DFT results

LiSiBO4 in I-4 / r2SCAN / electronic permittivity by r2SCAN: 2.61
LiGaS2 in I-42d / r2SCAN / electronic permittivity by r2SCAN: 4.57
GeHfNi in #216 / r2SCAN / electronic permittivity by r2SCAN: 17.49
Al₂LiN₃Sr in #194 / r2SCAN / electronic permittivity by r2SCAN: 5.38
wulfenite (PbMoO4) in I41/a / r2SCAN / electronic permittivity by r2SCAN: 4.91
AsS₂SbSe in #62 / r2SCAN / electronic permittivity by r2SCAN: 11.37
BaSnF4 in P4/nmm / r2SCAN / electronic permittivity by r2SCAN: 3.00
AsLa₃Se₃ in #161 / r2SCAN / electronic permittivity by r2SCAN: 10.18
F₄KTl₃ in #129 / r2SCAN / electronic permittivity by r2SCAN: 3.62
MoO₄Zn in #82 / r2SCAN / electronic permittivity by r2SCAN: 2.39
andalusite (Al₂O₅Si) / r2SCAN / electronic permittivity by r2SCAN: 2.66
BeGeLa₂O₆ in #225 / r2SCAN / electronic permittivity by r2SCAN: 4.74
CuHfKS₃ in #63 / r2SCAN / electronic permittivity by r2SCAN: 6.65
AsLiSr in #62 / r2SCAN / electronic permittivity by r2SCAN: 7.64
BrMg₂P₇ in #162 / r2SCAN / electronic permittivity by r2SCAN: 4.16
ordered Mg₀.₅Zn₀.₅O in #141 / r2SCAN / electronic permittivity by r2SCAN: 3.83